Computed values

Calculations on a complex of vanadium substituting for silicon and a hydrogen interstitial in 4H-silicon carbide (4H polytype, charge 0, spin 1, on the quasi-cubic site of Si, about Cs symmetry, nucleus: Si with 4 C at 1.85 to 1.93 Å, 2.76 Å from the atom with the most spin) with DD-PBE0 on HSE06 geometries (remark: the isotropic part lacks core polarization) yield a ²⁹Si isotropic hyperfine coupling constant of -20.8 MHz and an axial component b of the ²⁹Si hyperfine tensor (A∥ = a + 2b) of -0.84 MHz. Calculations on an O atom (of a hydroxyl; neighbours Ga at 2.00 Å (which has 6 O), In at 2.14 Å (6 O); H at 0.979 Å; 0.98 Å from the defect) at interstitial H (charge +1; as a hydroxyl; nearest metals Ga at 2.5 Å, In at 2.5 Å, Ga at 2.7 Å, In at 2.7 Å and Ga at 3.0 Å) in amorphous InGaO_x (In/Ga = 3/1) with HSE06 on r2SCAN geometries (remark: such values missed their lab check; a learned potential made the glass; includes a lasting rearrangement of the glass; the sign means little, as η is near 1) yield a ¹⁷O quadrupole coupling C_Q (eQV_zz/h) of 5.74 MHz and a quadrupolar asymmetry parameter η_Q of 0.75. With r2SCAN-D4//ωB97X-D3(BJ), we obtain for the gas-phase abstraction MoO2(acac)2 + OH → MoO2(CH3C(O)CHC(CH2)O)(acac) + H2O (acac: acetylacetonate) (remark: the same calculation in ωB97M-V missed its lab check on transition metals' reaction enthalpies) a 298 K reaction enthalpy of -110.6 kJ/mol. With HSE06 ΔSCF on r2SCAN+rVV10 geometries, we obtain for a surface O atom (bonded to 2 Hf, and to Si of the adsorbate; 0.4 Å below the adsorbate-free surface's top heavy atom) beside reacted SiMe3Cl (split into C3H9Si (on O) and Cl (on Hf)) on bare a-HfO₂ (adsorbed at a surface density of 0.84 × 10¹⁴ per cm²) (remark: its lab check passed, but had no case like this; one small patch, and a learned potential made the glass; other products may be lower) an E_B(O 1s) (adsorbate-free surface E_vac = 0, calibrated to one experimental line) of 536.23 eV and an O 1s relative binding energy (substrate line set to zero) of 0.61 eV. Calculations on polar orthorhombic (Pca21) HfO₂ with Se on 3.12% of the anion sites (mechanically free Hf₃₂O₆₂Se₂ cell, single-domain switching by way of Pbcm, oxygen traversing the cation layers) with r2SCAN+rVV10 (remark: not checked against measurements) yield a polarization switching barrier of 105.6 meV per formula unit, a reaction energy of polarization switching, E_final − E_initial, without dopant rearrangement of 0.1 meV per formula unit and a spontaneous polarization P_s (half the switched charge along c) of 58.5 μC/cm2. Calculations on nitrogen substituting for oxygen (N_O) in ZnInGaO₄ (indium gallium zinc oxide) [R3m] (1 × 10²⁰ cm⁻³ defects of charge -1 on oxygen sites surrounded by 3 Ga and 1 Zn, ordered structural model, phonon scattering by carriers ignored) with r2SCAN + T-matrix and Boltzmann transport (remark: this method missed its lab check on dopants that give free carriers; the defect's scattering is probably a little low; the real, disordered material conducts heat much less well) yield a κ_ph(300 K) along c of 16.6 W m⁻¹ K⁻¹. With DFT-r2SCAN, we obtain for an O atom (bonded to 3 Ga; 2.51 Å from the defect) at an O vacancy holding two H (charge 0; as two H on metals; the missing O was bonded to 1 In and 2 Ga; nearest metals Ga at 1.6 Å, Ga at 2.1 Å, In at 2.4 Å, Ga at 3.2 Å and Ga at 3.6 Å) in amorphous InGaO_x (In/Ga = 1/5) (remark: not checked against measurements; a learned potential made the glass; with the core hole its sign may differ) a ΔE_B(O 1s, initial state) with respect to the pristine-film O average of -0.52 eV and an initial-state contribution to the O 1s binding energy shift, referenced to the same atom with no defect present of -0.07 eV. With DFT-HSE06, we obtain for Si on Ga's site with added H near the interface of Al2O3 on GaN(0001) (depth 0.9 Å in the GaN, Ga-polar (0001) face against Al₂O₃, interface 1) (remark: one site in one model; the passivant doesn't stay bonded at the defect) a net spin polarization N↑ − N↓ in charge state +1 of 1 Bohr magnetons and a largest local magnetic moment by Hirshfeld analysis, on H, charge state +1 of 0.49 Bohr magnetons. Calculations on Sb on Hf's site in HfZrO4 [Pc] (net spin 1 μB at charge -4 and 0 μB at charge -5) with DFT-HSE06 (remark: one charge is never the lowest (negative U); the same atoms are lower as another defect; an unsure charge correction) yield a mass-weighted atomic displacement between the relaxed -4 and -5 charge states of 5.16 amu^½ Å and a largest atom displacement on changing charge state, -4/-5 of 0.51 Å. Calculations on the band of the bend of OH bonded to Hf and Si (one mode per cell) at the reacting site after the step O-H* + HfI4 → O-HfI3* + HI on hydroxylated α-cristobalite SiO₂(101) (single silanols, 4.9 OH/nm²) (simulation cell of 1.6 nm²) with rev-vdW-DF2 (remark: not checked against measurements; the product may have lower forms) yield an IR band intensity per simulation cell (electric field along the surface normal) of 110 km/mol. Calculations on Ti on Al's site next to interstitial H in wurtzite AlN [P63mc] (net spin 0 μB at charge 0 and 1 μB at charge -1) with DFT-HSE06 (remark: such energies were too low in their lab check) yield a vertical optical emission energy, conduction band to defect, charge 0 before capture of 0.68 eV, a vertical optical ionization energy, electron to the conduction band, initial charge state -1 of 2.21 eV, a vertical PL energy, valence band hole captured by the defect at q = -1 of 3.38 eV and a vertical valence-band-to-defect transition energy, initial charge 0 of 4.91 eV. With DFT-r2SCAN, we obtain for an O atom (bonded to 2 In and 1 Zn; 3.29 Å from the defect) at an O vacancy holding two H (charge +2; as one H on metal and a hydroxyl; the missing O was bonded to 4 In; nearest metals In at 2.2 Å, In at 2.2 Å, In at 2.5 Å, Zn at 3.0 Å and In at 3.1 Å) in amorphous phase of In-Ga-Zn-O with 2:1:3 cation stoichiometry (remark: such values missed their lab check; a learned potential made the glass; includes a lasting rearrangement of the glass) a ¹⁷O quadrupole coupling C_Q (eQV_zz/h) of 4.65 MHz and a quadrupolar asymmetry parameter η_Q of 0.60.